Simulation summary

Compound, Space group, Case, Theory, Remark, Result
monoclinic Al₂InN₃, "Cm, #8", "ε_biax = +3% in the (010) plane, all other strains zero", PBEsol, doubtful, energy relative to the unstrained cell 26.62 meV/atom
B2 FeCo, -, "uniaxial ε_[001] = +2.4%, ε_⊥ = 0", MEAM (force field), -, "energy relative to the unstrained cell 5.051 meV/atom; uniaxial stress, positive in tension 5.620 GPa"
Si2GeSn, P3m1, -3% biaxial strain in the (0001) plane, PET-OMat-S (machine-learned potential), -, "energy relative to the unstrained cell 2.515 meV/atom; mean in-plane stress, positive in tension -0.759 GPa"
monoclinic Nb₄TiCN₄, "C2/m, #12", +2% [100] uniaxial strain, PET-OMat-S (machine-learned potential), -, "energy relative to the unstrained cell 3.544 meV/atom; uniaxial stress, positive in tension 5.101 GPa"
rhombohedral ordered ZnS₀.₅Se₀.₅, "R3m, #160", -0.8% [0001] uniaxial strain, PBE, -, "energy relative to the unstrained cell 0.522 meV/atom; uniaxial stress, positive in tension -0.940 GPa"
tetragonal ordered Hf₀.₂₅Zr₀.₇₅O₂, "P-4m2, #115", -3% [001] uniaxial strain, PET-MAD-S 1.6 (machine-learned potential), -, "energy relative to the unstrained cell 9.939 meV/atom; uniaxial stress, positive in tension -9.832 GPa"
trigonal AlTi₃HfN₃, "P-3m1, #164", "uniaxial ε_[0001] = +1%, ε_⊥ = 0", CHGNet 0.3.0 (machine-learned potential), -, "energy relative to the unstrained cell 0.757 meV/atom; uniaxial stress, positive in tension 2.076 GPa"
monoclinic ordered Sn₀.₇₅Ge₀.₂₅O₂, "P2, #3", -1% [010] uniaxial strain, PBE, -, "energy relative to the unstrained cell 0.540 meV/atom; uniaxial stress, positive in tension -1.541 GPa"